## AgErS2 in No. 109
r2SCAN meta-GGA results
remark: 4f levels left out
calculated band gap: 1.3 eV